K2NaLiTa4O12 [#38] was studied in DFT-PBEsol (remark: doubtful: the cell and its end members may not have kept one structure), where its E_mix (ref. KLiTa2O6 and KNaTa2O6, both Pmm2) equals 2.492 meV atom⁻¹.